r2SCAN with HSE06 band edges run on α-TeO2 [P41212], As on O's site (remark: this method missed its lab check on levels) finished: ZPL for capture of a valence-band hole (initial charge state -1) = 2.19 eV, lattice reorganization energy λ (h⁺ capture, initial q = -1) = 0.54 eV, average phonon energy ⟨ħω⟩ for hole trapping at a defect of charge -1 = 51 meV, lower bound on the electron–phonon coupling strength (Huang–Rhys S) for hole capture at defect charge -1 = 10.5, classical energy barrier for hole capture by multiphonon emission at charge -1 = 1.27 eV, PL FWHM (300 K, hole capture, initial charge -1) = 0.45 eV
HISS run on O at an interstitial site in amorphous In-Zn oxide (In:Zn = 1:2 at. ratio), where, in charge state 0, a peroxide bond joins an O with 2.23 and 2.32 Å bonds to In and an O with 2.19, 2.29 and 2.41 Å bonds to In (remark: a learned potential made the glass; not checked against measurements, and a related check on crystals missed; a single hole may be bound too weakly; one site in one model) finished: effective correlation energy U = -0.80 eV
PBEsol at r2SCAN's lattice run on 4H-SiC, defect pair of an O interstitial and a Mg-for-Si substitution (O_i–Mg_Si), 4H polytype, charge 0, Cs symmetry, local vibrational mode: the only one, mainly a stretch of C-O finished: harmonic wavenumber = 1295 cm^-1
PBE0-D3(BJ)//ωB97X-D3(BJ) run on gaseous AuMe3, name: trimethylgold (remark: not checked against measurements) finished: vertical ionisation energy (VIE) = 8.44 eV, IE_ad = 8.00 eV, EA_v = 0.88 eV, EA_ad = 1.19 eV, negative-ion vertical detachment energy = 1.52 eV
rev-vdW-DF2 run on CO on Ir(111), 1.03 nm² of surface per periodic cell finished: average adsorption energy per adsorbate at a coverage of 13.6 nm⁻² (negative if bound) = -1.65 eV, average adsorption energy per adsorbate at a coverage of 15.5 nm⁻² (negative if bound) = -1.50 eV
r2SCAN-D4//ωB97X-D3(BJ) run on reaction GaH(PH3)(g) + e⁻ → GaH(g) + PH3⁺(g) + 2e⁻ (remark: not checked against measurements) finished: thermochemical threshold at 0 K = 10.00 eV
HSE06 run on Cr on Mo's site beside a vacancy of S in free-standing monolayer 2H-MoS2 (remark: such sites, shapes and spins missed their lab check) finished: spin magnetic moment per supercell, charge state -2 = 2 μ_B, dNN(Cr–S), q = -2 = 2.30 Å, Cr Bader charge, charge state -2 = 1.19 e
rev-vdW-DF2 run on sublimation Ga2(C2H4S2)2(Me)2(s) → Ga2(C2H4S2)2(Me)2(g) (C2H4S2 has SMILES [S-]CC[S-]), crystalline molecular solid, P-1 symmetry, primitive-cell Z = 1 (remark: this method missed its lab check on differences between like compounds; probably too high, as the crystal has no thermal expansion or disorder; a free molecule has an imaginary mode) finished: ΔS_subl (T = 298 K, P = 1 bar) = 230 J/(mol K)
LC-ωPBE-D3(BJ)/SMD//B3LYP-D4 run on Ge–H oxidation reaction between the germanium model cluster Ge(GeH3)2F-H and H2O2 in water, 3 additional explicit water molecules, 1 M etchant, single-step oxidation, alternative to the lowest pathway found (remark: this method missed its lab check; ωB97M-V's barriers for Ge and SiGe are far above those from measured etch rates) finished: ΔG‡(25 °C, largest rise from reactants or any earlier minimum) = 189.2 kJ mol⁻¹
r2SCAN+rVV10//rev-vdW-DF2 run on SiH3F adsorbate on TaSi2(10-12), Si-terminated (remark: the same calculation in rev-vdW-DF2 missed its lab check on binding energies; some starts fell apart, so it may be short-lived) finished: Gibbs free energy change on adsorption (harmonic) at 200 °C and 10 Pa = 0.12 eV, Gibbs free energy change on adsorption (harmonic) at 300 °C and 10 Pa = 0.38 eV, Gibbs free energy change on adsorption (harmonic) at 400 °C and 10 Pa = 0.63 eV
rev-vdW-DF2 on r2SCAN+rVV10 geometries run on amorphous Si46N32C26H28 (SiCN:H, [H] = 21 at.%), reaction Si-N + H2O → Si-OH + H-N of one molecule with one Si-N bond, N bound to 3 Si is displaced from Si with 3 N and 1 C ligands, at a single representative 1.81 Å bond forming Si–N–Si angles of 113° and 121° (remark: the same calculation in r2SCAN+rVV10 missed its lab check on reaction energies; the glass is a bond-switching model; other bonds change too; this glass's gap and easiest reactions may be those of defects) finished: reaction energy ΔE referenced to the isolated molecule and the bare glass, negative if favorable = 1.24 eV
DD-PBE0 on HSE06 geometries run on MgO [#225], defect pair of a H interstitial and a H interstitial (H_i–H_i), charge -1, spin 1/2, about D2h symmetry, nucleus: Mg with 2 H at 1.76 Å and 4 O at 2.03 to 2.14 Å, 1.76 Å from the atom with the most spin, mean of 2 alike (remark: this charge is never the stable one; the sign means little, as η is near 1) finished: ²⁵Mg nuclear quadrupole coupling constant = -5.86 MHz
PBEsol run on Cu_5 on bare Ge(100)-p(2×2) with tilted (buckled) dimers, most stable configuration found, no reaction with the surface (remark: the same calculation in r2SCAN+rVV10 missed its lab check; an atom lies within the surface; may include a change of the surface itself; includes the cost of raising sunken adatoms to the surface) finished: island binding energy per atom with respect to well-separated adatoms (> 0 if bound) = 0.15 eV, dissociation energy for loss of one atom as an isolated adatom = 0.29 eV
HSE06 on r2SCAN geometries run on a-In–Ga–Zn–O with cation ratio In:Ga:Zn = 4:2:3, O atom (bonded to 2 In and 1 Ga; 2.89 Å from the defect) at an O vacancy holding one H (charge -1; as H on metal; the missing O was bonded to 3 In; nearest metals In at 1.7 Å, In at 2.1 Å, In at 2.3 Å, Ga at 3.0 Å and Zn at 3.1 Å) (remark: such values missed their lab check; a learned potential made the glass; it may ionize in a larger cell; metals trap two of the electrons, and in HSE06 such forms are almost never as stable as charge +1) finished: ¹⁷O C_Q = 5.66 MHz
RPBE ΔSCF on r2SCAN+rVV10 geometries run on Mo(110), with half a layer of O in threefold hollows (2×1), F atom (bonded to C; one of 6 alike) of intact adsorbed hexafluoroacetylacetone (enol), coverage 0.89 per nm² (remark: its lab check passed, but had no case like this; at best metastable, as a reacted form is lower) finished: F 1s BE (vs. EF, one-point calibration to experiment) = 687.39 eV
ωB97M-V/SMD//B3LYP-D4 run on aqueous-phase scission of the scandium–nitrogen bond in Sc(OH)2(H2O)-NHSc(OH)2(H2O) (a molecular model for ScN) by the F⁻ ion, 3 additional explicit H₂O, etchant at 1 mol L⁻¹, path starting with binding of the new group at the metal center (remark: this method missed its lab check; includes the metal's uptake of water; the metal may hold too few waters; forms with a further bridge, which can be much lower, were left out) finished: electronic energy of the pre-reaction complex with respect to the separated reactants = -131.1 kJ mol⁻¹, TS1 electronic energy relative to the free reactants (Sc-F bond forms) = -115.0 kJ mol⁻¹, electronic energy, with respect to the isolated reactants, of the intermediate with the bond unbroken and a new group other than H2O bound to the metal centre = -175.0 kJ mol⁻¹, ΔE(TS2, Sc–N cleavage + H transfer) vs. separated reactants = -125.4 kJ mol⁻¹, electronic energy of the post-reactive complex measured from the reactants at infinite separation = -205.3 kJ mol⁻¹